DFT results

## InGa2Sb3 (space group Cmc21)
DFT (PBEsol) results
polycrystalline shear modulus in the Voigt-Reuss-Hill approximation: 26.12 GPa
polycrystalline Young's modulus (Hill): 66.31 GPa
highest Γ-point phonon frequency of the simulation cell: 215.4 1/cm
ν (Hill average): 0.269
theoretical Vickers hardness (H$_v$, empirical model): 3.944 GPa
polycrystalline longitudinal sound velocity: 3.833 km/s